First-principles data

TiHf3N4 (Cmmm, no. 65) by LDA → D(E) averaged from about 0.2 eV below to about 0.2 eV above EF 0.354 states/eV per atom
Cd5Ba (P6/mmm, no. 191), at the lattice parameters of BaAg5 by PBEsol (remark: doubtful) → D(E) averaged from about 0.2 eV below to about 0.2 eV above EF 0.359 states/eV per atom
Ge2S3Te (Pm) by optB88-vdW → D(E) averaged from about 0.2 eV below to about 0.2 eV above EF 0.308 states/eV per atom
NbZrAs (I4/mmm, no. 139), (001) plane strained biaxially by +1.6%, remaining dimensions unchanged by PBEsol → D(E) averaged from about 0.2 eV below to about 0.2 eV above EF 0.541 states/eV per atom, elastic strain energy 10.18 meV atom⁻¹, mean in-plane normal stress in the tension-positive convention 5.516 GPa
CuNb2Zr2 (I4/mmm, no. 139) by LDA → D(E) averaged from about 0.2 eV below to about 0.2 eV above EF 1.142 states/eV per atom
Cu2PbSrSb2 (P-3m1, no. 164) by LDA → D(E) averaged from about 0.2 eV below to about 0.2 eV above EF 0.198 states/eV per atom
InRh3 (Pm-3m, no. 221) by r²SCAN → D(E) averaged from about 0.2 eV below to about 0.2 eV above EF 1.029 states/eV per atom, mean Fermi velocity ⟨vF⟩ 3.251 10⁵ m/s, intraband plasma frequency ωp (isotropic average) 5.089 eV, ρ0λ averaged over transport directions 8.298 10⁻¹⁶ Ω m²
Ni2LaMgP2 (P-3m1, no. 164) by WC → D(E) averaged from about 0.2 eV below to about 0.2 eV above EF 0.494 states/eV per atom
Sc2Ni2Ge (Immm), +3% biaxial strain in the (010) plane, other dimensions held by PBEsol → D(E) averaged from about 0.2 eV below to about 0.2 eV above EF 0.773 states/eV per atom, elastic strain energy 23.18 meV atom⁻¹, mean in-plane normal stress in the tension-positive convention 7.534 GPa
CuRhMo (Imm2, no. 44) by r²SCAN → D(E) averaged from about 0.2 eV below to about 0.2 eV above EF 0.616 states/eV per atom, mean Fermi velocity ⟨vF⟩ 4.683 10⁵ m/s, intraband plasma frequency ωp (isotropic average) 5.520 eV, ρ0λ averaged over transport directions 8.919 10⁻¹⁶ Ω m²
NiPt3Fe2 (C2/m, no. 12) by r²SCAN → D(E) averaged from about 0.2 eV below to about 0.2 eV above EF 0.563 states/eV per atom, DOS spin polarization near EF -54.92 %, largest local magnetic moment (spin contribution) 3.436 μB
MoSnS2Se2 (P-6m2) by BEEF-vdW (remark: doubtful: it relaxed to a cell whose proportions differ from the given one's by over 8%) → D(E) averaged from about 0.2 eV below to about 0.2 eV above EF 0.430 states/eV per atom